{"formula": "VNb4C2N3", "sg": "P3m1, No. 156", "case": "Fe atom occupying a vanadium lattice site, 1-in-4 replacement", "xc": "PBEsol+DMFT", "largest long-lived d-shell local moment in the paramagnetic state [μB]": 0.255, "largest instantaneous d-electron local moment [μB]": 1.788}
{"formula": "SnSi3C2Ge2", "sg": "Fmm2", "case": "neutral Ge-on-Si antisite (site 2 of 2), 32-atom cell", "xc": "DFT (PBEsol)", "D(E) averaged from about 0.4 eV below to about 0.4 eV above EF [states/eV per atom]": 0.244}
{"formula": "SrAg2Zn", "sg": "R3m", "xc": "rev-vdW-DF2", "remark": "doubtful: it includes the strain energy of another functional's geometry", "heat of formation [eV per atom]": -0.2}
{"formula": "Ca3PClIBr", "sg": "Pmmm, No. 47", "xc": "WC", "mean atomic volume [A^3/atom]": 29}